Within r2SCAN+rVV10, Mo on the Fe site in tetragonal Au1 Fe1 Zn1 (#129) (1 in 8) is found to have a mean density of states in a window of roughly ±0.4 eV centred on E$_{F}$ of 0.523 states/eV per atom, a spin polarisation near the Fermi level of -26.99 % and a maximum spin magnetic moment on a single atom of 2.901 μ_B. Within GGA-PBEsol, Nb on the Zr site in cubic Cr1 Ni4 Zr1 (#216) (1 in 4) (remark: not the ground state) is found to have a mean density of states in a window of roughly ±0.4 eV centred on E$_{F}$ of 1.048 states/eV per atom, a spin polarisation near the Fermi level of 7.54 %, a total magnetic moment per cell of 17.92 μ_B and a maximum spin magnetic moment on a single atom of 3.168 μ_B. Within MVS, a (001) surface slab of Ag1 In1 Sr3 (about 11 Å thick ({110} on the underlying tetragonal axes), with Tl for the outermost In) (remark: doubtful) is found to have a mean density of states in a window of roughly ±0.2 eV centred on E$_{F}$ of 0.786 states/eV per atom. Within mBEEF, a neutral Lu monovacancy (site 1 of 2) in rhombohedral Al1 Lu2 O6 Sc1 (#146) (40-atom cell) is found to have a total magnetic moment per cell of 3.001 μ_B and a maximum spin magnetic moment on a single atom of 0.347 μ_B. Within LDA, hexagonal Ge1 Ti1 Zr1 (#189) is found to have a mean density of states in a window of roughly ±0.4 eV centred on E$_{F}$ of 0.836 states/eV per atom. rhombohedral Co1 Cu1 La2 O6 (#148) was studied in SevenNet-l3i5 (machine-learned potential), where its lowest zone-center optical phonon frequency (negative if imaginary) equals -31.82 cm^-1. rhombohedral Ir1 Sr1 Zn2 (11$\bar{2}$0) (#166) (4.3 Å film) was studied in MS-B86bl, where its work function φ equals 2.9 eV. The (001) surface of Mn2Fe (C2/c) (7.8 Å film) was studied in GGA-PBEsol, where its work function φ equals 5.1 eV. A neutral Ni-on-Cu antisite (4-fold site) in Cu2NiSiO5 (C2/m) (36-atom cell) was studied in GGA-PBEsol, where its mean density of states in a window of roughly ±0.4 eV centred on E$_{F}$ equals 0.303 states/eV per atom and its maximum spin magnetic moment on a single atom equals 1.573 μ_B. Within MACE-MPA-0 (machine-learned potential), W4Mo4Cr (Fmmm) is found to have an average volume per atom of 16 Å^3/atom. orthorhombic Fe1 Ge1 Mn1 (010) (#59) (9.4 Å film) was studied in r²SCAN, where its surface energy per unit area equals 1.7 J/m². C on the S site in tetragonal titanium disulfide (#141) (1 in 16) was studied in GGA-PBEsol, where its cell length a equals 6.718 Å, its unit-cell edge length c equals 9.709 Å, its average distance from the dopant site to its 3 nearest neighbors equals 1.959 Å and its change in cell volume per atom equals -1.498 %. Co on the Cu site in hexagonal Cu1 La1 O2 (#194) (1 in 8) was studied in GGA-PBEsol, where its total magnetic moment per cell equals 2 μ_B and its maximum spin magnetic moment on a single atom equals 1.822 μ_B. hexagonal Sn1 Yb1 Zn1 (10$\bar{1}$0) (#186) (8.0 Å film) was studied in GGA-PBEsol (remark: doubtful), where its mean density of states in a window of roughly ±0.2 eV centred on E$_{F}$ equals 2.120 states/eV per atom. Within r²SCAN, Ge on the S site (site 3 of 3) in orthorhombic Cu3 S4 Sb1 (#31) (1 in 16) is found to have a cell length a of 7.570 Å, a b lattice parameter of 6.491 Å, a unit-cell edge length c of 6.370 Å, an average distance from the dopant site to its 4 nearest neighbors of 2.491 Å and a change in cell volume per atom of 1.032 %. Cd on the Zn site in tetragonal Cu9 Ge1 Zn2 (#123) (1 in 8) was studied in GGA-PBEsol, where its ΔE$_{sub}$ equals 0.6 eV. Hg on the B site (site 1 of 4) in trigonal Al1 B4 Ga3 N8 (#156) (25% Hg) was studied in GGA-PBEsol (remark: doubtful: the moment doesn't fit the electron count, so bands are partly filled on this k-mesh), where its computed maximum bandgap in the neighbourhood of the Fermi energy equals 0.230 eV and its computed highest occupied to lowest unoccupied eigenvalue gap equals 0.000 eV. Within r2SCAN+rVV10, trigonal Ba1 Mo1 O6 W1 (#149) is found to have a magnetization M of 0.2 μB per atom. Within r²SCAN, orthorhombic Cr1 Ru2 (100) (#62) (7.7 Å film) is found to have a work function φ of 4.4 eV. rhombohedral Cu3 Pt3 Ti2 (10$\bar{1}$0) (#155) (6.1 Å film) was studied in HSE06 (remark: doubtful: it includes the strain energy of another functional's geometry), where its surface energy per unit area equals 1.9 J/m². Within LDA, trigonal Cl2 I1 K3 (11$\bar{2}$0) (#164) (6.9 Å film) (remark: doubtful: it includes the strain energy of another functional's geometry) is found to have a surface energy per unit area of 0.3 J/m². Within r2SCAN+D3(BJ), a freestanding sheet of trigonal Ag1 Nb1 S4 Ta1 (#156) (2 layers) is found to have a cleaving energy of 0.5 J/m². Within vdW-DF2, a neutral Ni monovacancy (next to 2 Fe, 6 Ni and 4 Pt) in tetragonal Fe1 Ni3 Pt4 (#99) (32-atom cell) is found to have a mean density of states in a window of roughly ±0.4 eV centred on E$_{F}$ of 1.195 states/eV per atom, a spin polarisation near the Fermi level of -37.05 %, a total magnetic moment per cell of 24.28 μ_B and a maximum spin magnetic moment on a single atom of 3.091 μ_B. monoclinic Al1 Ga1 S1 Se2 (#9) was studied in HSE06, where its computed band gap equals 2.8 eV. monoclinic C3 Mo1 Si1 Ta1 (#8) was studied in BEEF-vdW, where its mean density of states in a window of roughly ±0.4 eV centred on E$_{F}$ equals 0.499 states/eV per atom. Cl on the O site (site 3 of 4) in triclinic Ag2 As1 Cu1 O4 (#1) (1 in 16) was studied in HSE06 (remark: doubtful: it includes the strain energy of another functional's geometry), where its ΔE$_{sub}$ equals 0.7 eV. Within r²SCAN, cubic Fe4 Mg1 Mo1 (#216) (remark: doubtful) is found to have a mean density of states in a window of roughly ±0.4 eV centred on E$_{F}$ of 0.652 states/eV per atom, a spin polarisation near the Fermi level of 21.04 % and a maximum spin magnetic moment on a single atom of 2.497 μ_B. O on the N site in rhombohedral Al1 Ga3 N3 P1 (#160) (1 in 12) was studied in PBEsol+D3(BJ) (remark: doubtful), where its total magnetic moment per cell equals 0.005 μ_B and its maximum spin magnetic moment on a single atom equals 0.001 μ_B. Within HISS, Ag on the Zn site (next to 5 Pd, 1 Ti and 8 Zn) in tetragonal Pd2 Ti1 Zn3 (#99) (1 in 12) (remark: doubtful: the cell isn't fully relaxed) is found to have a mean density of states in a window of roughly ±0.4 eV centred on E$_{F}$ of 0.282 states/eV per atom, a spin polarisation near the Fermi level of 2.12 %, a total magnetic moment per cell of 4.135 μ_B and a maximum spin magnetic moment on a single atom of 1.067 μ_B. Within GGA-PBEsol, orthorhombic C2 Co2 Cr1 Fe3 Y2 (#69) is found to have a bulk modulus B$_{0}$ of 171 GPa. A neutral Hf-on-Ir antisite in Hf3Ir2Au3 (P-62m) (24-atom cell) was studied in r²SCAN (remark: doubtful), where its mean density of states in a window of roughly ±0.4 eV centred on E$_{F}$ equals 0.541 states/eV per atom. A neutral S monovacancy (site 6 of 8) in trigonal Hf2 S8 Ti1 Zr1 (#156) (36-atom cell, from the pure elements) was studied in r2SCAN+D3(BJ)-ATM, where its ΔE$_{f}$ equals 1.8 eV.